DFT results

- amorphous SiO2 surface with 4.1 OH groups per nm², band of the N-C stretch of CH3 bonded to N (mixed with the N-C stretch of CH2 bonded to C and N; the higher in wavenumber of 2 such; one mode per cell) at the reacting site before the step O-H* + O-Hf(NEtMe)3* → (O)2Hf(NEtMe)2* + HNEtMe (earlier: Hf(NEtMe)4 binds at O-H and loses NEtMe as HNEtMe), 1.5 nm² surface cell: r²SCAN+rVV10 (remark: not checked against measurements; one small patch, and a learned potential made the glass) IR band intensity per simulation cell (electric field along the surface normal) 0.0 km/mol
- otherwise H-covered Si(111), band of the scissor of SiH2 bonded to Cl and Si (one mode per cell) at the reacting site after the step SiH2Cl2(g) → SiH2Cl* + Cl* (at two neighbouring top atoms (bare Si and bare Si)), 1.2 nm² cell: PBEsol (remark: not checked against measurements; the product may have lower forms; rough, from few k-points) total in-plane IR intensity per cell (both components added) 74 km/mol
- clean Ru(0001), band of the symmetric Mo-Cl stretch of Cl bonded to Mo and Ru (one mode per cell) at the reacting site after the step MoCl3* → MoCl2* + Cl* (earlier: MoCl5 dissociates at its bond to Cl, then the fragment gives Cl to the face), 1.0 nm² surface cell: r²SCAN+rVV10 (remark: not checked against measurements; other bonds also changed, which the equation doesn't show; the product may have lower forms) IR band intensity per simulation cell (electric field along the surface normal) 2.2 km/mol